Calculations on the (111) surface of Sr (Fm-3m) with vdW-DF3-opt2 yield an electron work function of 2.79 eV. In the lab, Sr (fcc, Fm-3m) shows a work function of 2.59 eV. With r2SCAN, we obtain for a (211)-oriented surface of Heusler Ni$_2$NbGa (nonmagnetic calculation) an electron work function of 4.37 eV. Calculations on the (001) surface of Sr2Bi (I4/mmm) with r2SCAN yield an electron work function of 2.07 eV. Calculations on a (11-20)-oriented surface of Zr$_3$Pd$_4$ (R-3) with r²SCAN+rVV10 yield an electron work function of 4.04 eV. Calculations on a (100)-oriented surface of Sc$_2$RhIn (Fm-3m) with r2SCAN yield an electron work function of 3.64 eV. Calculations on the (21-32) surface of LaNi2Rh3 (P6/mmm) (no spin) with r2SCAN yield an electron work function of 3.98 eV. With r2SCAN, we obtain for a (11-1)-oriented surface of Cr$_3$Ni$_7$ (C2/m) an electron work function of 4.18 eV. Calculations on a (10-11)-oriented surface of molybdenum triboride (MoB$_3$) (R-3m) with PBEsol yield an electron work function of 5.87 eV.